Simulation summary

Q: What does GAM give for In4 N2 P1 Sb1 in P3m1, #156 (-3% isotropic strain within the (0001) plane) (remark: without LO-TO splitting)?
A: The highest zone-center phonon is 466 cm-1.

Q: What does DFT-LDA give for ordered GeSe₀.₅Te₀.₅ in R3m, #160 (uniaxially strained by +3% along [11̄00], zero transverse strain) (remark: without LO-TO splitting)?
A: The highest zone-center phonon is 206 cm-1.